Computed values

La2CoRhN (P4/mmm) by r2SCAN meta-GGA -> mean net atomic charge of La from Bader analysis 1.48 e, mean net atomic charge of Co from Bader analysis 0.11 e, mean net atomic charge of Rh from Bader analysis -1.47 e, mean net atomic charge of N from Bader analysis -1.60 e
TlBaCu2Cl6 (C2/c) by r²SCAN+U+rVV10 -> mean net atomic charge of Tl from Bader analysis 0.77 e, mean net atomic charge of Ba from Bader analysis 1.62 e, mean net atomic charge of Cu from Bader analysis 0.81 e, mean net atomic charge of Cl from Bader analysis -0.67 e
Ti5Mn (P4/mmm) by r2SCAN meta-GGA -> mean net atomic charge of Ti from Bader analysis 0.32 e, mean net atomic charge of Mn from Bader analysis -1.58 e
Pu3Ga4Al7 (C2/m) by r2SCAN meta-GGA -> mean net atomic charge of Pu from Bader analysis 1.03 e, mean net atomic charge of Ga from Bader analysis -1.75 e, mean net atomic charge of Al from Bader analysis 0.56 e
Ti12MoSn3 (Pmmm) by r2SCAN meta-GGA -> mean net atomic charge of Ti from Bader analysis 0.64 e, mean net atomic charge of Mo from Bader analysis -2.31 e, mean net atomic charge of Sn from Bader analysis -1.80 e
Tl2UZr2Se6 (C2/m) by r²SCAN+rVV10 -> mean net atomic charge of Tl from Bader analysis 0.61 e, mean net atomic charge of U from Bader analysis 1.82 e, mean net atomic charge of Zr from Bader analysis 1.90 e, mean net atomic charge of Se from Bader analysis -1.14 e
rubidium tetraphenylborate (C24H20BRb) (I-42m) by r²SCAN+rVV10 -> mean net atomic charge of Rb from Bader analysis 0.84 e, mean net atomic charge of B from Bader analysis 1.99 e, mean net atomic charge of C from Bader analysis -0.15 e, mean net atomic charge of H from Bader analysis 0.04 e
V3CoIr6 (P21/m) by r2SCAN meta-GGA -> mean net atomic charge of V from Bader analysis 1.29 e, mean net atomic charge of Co from Bader analysis 0.32 e, mean net atomic charge of Ir from Bader analysis -0.70 e
V5W2Cr (I4/mmm) by r2SCAN meta-GGA -> mean net atomic charge of V from Bader analysis 0.50 e, mean net atomic charge of W from Bader analysis -1.14 e, mean net atomic charge of Cr from Bader analysis -0.23 e
Ni6IrPd (P4/mmm) by r2SCAN meta-GGA -> mean net atomic charge of Ni from Bader analysis 0.16 e, mean net atomic charge of Ir from Bader analysis -0.53 e, mean net atomic charge of Pd from Bader analysis -0.40 e
BaIn2Al2 (I4/mmm) by r2SCAN meta-GGA -> mean net atomic charge of Ba from Bader analysis 1.21 e, mean net atomic charge of In from Bader analysis -0.67 e, mean net atomic charge of Al from Bader analysis 0.06 e
Pt3Ga (I4/mcm) by r2SCAN meta-GGA -> mean net atomic charge of Pt from Bader analysis -0.33 e, mean net atomic charge of Ga from Bader analysis 1.00 e
Sc4GeTe3 (I4/mmm) by r2SCAN meta-GGA -> mean net atomic charge of Sc from Bader analysis 1.55 e, mean net atomic charge of Ge from Bader analysis -1.95 e, mean net atomic charge of Te from Bader analysis -1.42 e
CeRhGa (Pnma) by r2SCAN meta-GGA -> mean net atomic charge of Ce from Bader analysis 1.31 e, mean net atomic charge of Rh from Bader analysis -1.17 e, mean net atomic charge of Ga from Bader analysis -0.14 e
Mg3TiCo2 (Fd-3m) by r2SCAN meta-GGA -> mean net atomic charge of Mg from Bader analysis 1.40 e, mean net atomic charge of Ti from Bader analysis 0.92 e, mean net atomic charge of Co from Bader analysis -2.56 e
MgAg2In (P63/mmc) by r2SCAN meta-GGA -> mean net atomic charge of Mg from Bader analysis 1.56 e, mean net atomic charge of Ag from Bader analysis -0.86 e, mean net atomic charge of In from Bader analysis 0.17 e
Pd7Al3 (C2/m) by r2SCAN meta-GGA -> mean net atomic charge of Pd from Bader analysis -0.82 e, mean net atomic charge of Al from Bader analysis 1.91 e
calcium copper selenite (CaCu(SeO3)2) (C2/c) by r²SCAN+U -> mean net atomic charge of Ca from Bader analysis 1.68 e, mean net atomic charge of Cu from Bader analysis 1.18 e, mean net atomic charge of Se from Bader analysis 2.03 e, mean net atomic charge of O from Bader analysis -1.15 e
Sr2Pt3O8 (R-3m) by r2SCAN meta-GGA -> mean net atomic charge of Sr from Bader analysis 1.64 e, mean net atomic charge of Pt from Bader analysis 1.57 e, mean net atomic charge of O from Bader analysis -1.00 e
NbMnGaC (P-3m1) by r2SCAN meta-GGA -> mean net atomic charge of Nb from Bader analysis 1.22 e, mean net atomic charge of Mn from Bader analysis 0.85 e, mean net atomic charge of Ga from Bader analysis -0.47 e, mean net atomic charge of C from Bader analysis -1.60 e
NbMnGa2 (P4/mmm) by r2SCAN meta-GGA -> mean net atomic charge of Nb from Bader analysis 0.66 e, mean net atomic charge of Mn from Bader analysis 0.28 e, mean net atomic charge of Ga from Bader analysis -0.47 e
SrMgAg2Al2 (P-3m1) by r2SCAN meta-GGA -> mean net atomic charge of Sr from Bader analysis 1.40 e, mean net atomic charge of Mg from Bader analysis 1.57 e, mean net atomic charge of Ag from Bader analysis -1.93 e, mean net atomic charge of Al from Bader analysis 0.45 e
Gd5As2O10Br (C2/m) by r2SCAN meta-GGA -> mean net atomic charge of Gd from Bader analysis 2.17 e, mean net atomic charge of As from Bader analysis 1.72 e, mean net atomic charge of O from Bader analysis -1.35 e, mean net atomic charge of Br from Bader analysis -0.75 e
TaV6Mo5 (Cmmm) by r2SCAN meta-GGA -> mean net atomic charge of Ta from Bader analysis -0.04 e, mean net atomic charge of V from Bader analysis 0.58 e, mean net atomic charge of Mo from Bader analysis -0.69 e
Ba5Ga6 (P63/mcm) by r2SCAN meta-GGA -> mean net atomic charge of Ba from Bader analysis 1.01 e, mean net atomic charge of Ga from Bader analysis -0.81 e
LuNi4B (P6/mmm) by r2SCAN meta-GGA -> mean net atomic charge of Lu from Bader analysis 1.67 e, mean net atomic charge of Ni from Bader analysis -0.34 e, mean net atomic charge of B from Bader analysis -0.32 e
Zr4Fe5Al (P4/mmm) by r2SCAN meta-GGA -> mean net atomic charge of Zr from Bader analysis 1.22 e, mean net atomic charge of Fe from Bader analysis -1.24 e, mean net atomic charge of Al from Bader analysis 1.29 e
Sr3Pa2ZrN6 (C2/m) by r2SCAN meta-GGA -> mean net atomic charge of Sr from Bader analysis 1.33 e, mean net atomic charge of Pa from Bader analysis 2.36 e, mean net atomic charge of Zr from Bader analysis 2.15 e, mean net atomic charge of N from Bader analysis -1.81 e
La5Sn3P (P63/mcm) by r2SCAN meta-GGA -> mean net atomic charge of La from Bader analysis 1.43 e, mean net atomic charge of Sn from Bader analysis -1.82 e, mean net atomic charge of P from Bader analysis -1.69 e
Mn2RuZnN (P4/mmm) by r2SCAN meta-GGA -> mean net atomic charge of Mn from Bader analysis 0.81 e, mean net atomic charge of Ru from Bader analysis -0.10 e, mean net atomic charge of Zn from Bader analysis -0.03 e, mean net atomic charge of N from Bader analysis -1.48 e
La6Sb2PTe3 (C2/m) by r²SCAN+rVV10 -> mean net atomic charge of La from Bader analysis 1.57 e, mean net atomic charge of Sb from Bader analysis -1.68 e, mean net atomic charge of P from Bader analysis -1.92 e, mean net atomic charge of Te from Bader analysis -1.37 e
iron trialuminide (FeAl3) (Cmcm) by r2SCAN meta-GGA -> mean net atomic charge of Fe from Bader analysis -3.53 e, mean net atomic charge of Al from Bader analysis 1.18 e